formula, symmetry, system, theory, remark, result, experimental value
trigonal TaWMo5P7, "P3m1, #156", "neutral V(Mo) (site 4 of 5), 42-atom cell", DFT (r2SCAN), -, D(E) averaged from about 0.4 eV below to about 0.4 eV above EF 0.391 states/eV per atom, -
monoclinic ordered In0.4Ga0.6Sb, "C2, #5", "Zn(Ga) (site 2 of 2), 1 in 9", mBJ, -, computed width of the largest electronic gap close to EF 0.616 eV; computed energy gap between occupied and unoccupied states 0.000 eV, "undoped In0.4Ga0.6Sb (alloy, F-43m): band gap 0.4 eV (polycrystal, 300 K, electrical and optical)"
hexagonal Ni2AsBi, "P-6m2, #187", "In(Bi), 1 in 8", DFT (PBEsol), -, substitutional energy -0.42 eV, -
orthorhombic Hf2ZrVN4, "Cmmm, #65", -, MACE-MPA-0 (machine-learned potential), -, bulk modulus B0 240 GPa, -
trigonal GaB5P3As3, "P3m1, #156", "Pb(B) (site 3 of 5), 1 in 15", MACE-MPA-0 (machine-learned potential), -, substitutional energy 3.66 eV, -
tetragonal platinum(II) sulfide, "P4_2/mmc, #131", "(101) surface plane, 18.3 Å film", DFT (r2SCAN), -, electron affinity 5.05 eV, -
rhombohedral SrPtZnGa, "R3m, #160", "(11-20) surface plane, 4.4 Å film", DFT (PBEsol), -, vacuum work function 2.92 eV, -
orthorhombic ZrSi2O6, "C222, #21", -, DFT (PBE), doubtful: it includes the strain energy of another functional's geometry, ΔEf -2.95 eV/atom, -